Calculated properties

According to r²SCAN with spin-orbit coupling, LiHg2InTe4 [No. 121] has a ΔSO (r2SCAN+SOC) of 0.804 eV, a VB-edge spin splitting Δv from r2SCAN of 1 meV, a Rashba spin-orbit coupling strength at the top of the valence band in r2SCAN of 0.11 eV Å, a spin splitting at the bottom of the conduction band with the r2SCAN meta-GGA of 0.000 meV and a r²SCAN conduction-band-edge Rashba constant of 0.03 eV Å.